Computed values

| compound | space group | theory | result |
|---|---|---|---|
| CrB-type NbB | Cmcm | DFT (r2SCAN) | Fermi-level DOS projected onto Nb 4d orbitals (per eV per Nb atom) 0.41; Fermi-level DOS projected onto B 2p orbitals (per eV per B atom) 0.043 |
| Y₂MgIr₃Ga₄ | P-4m2 | DFT (r2SCAN) | Fermi-level DOS projected onto Y 4d orbitals (per eV per Y atom) 0.64; Fermi-level DOS projected onto Ir 5d orbitals (per eV per Ir atom) 0.51; Fermi-level DOS projected onto Ga 4s orbitals (per eV per Ga atom) 0.038; Fermi-level DOS projected onto Ga 4p orbitals (per eV per Ga atom) 0.43 |